Sc2Os(101) surface in I4/mcm was studied in r2SCAN, where its work function equals 3.71 eV.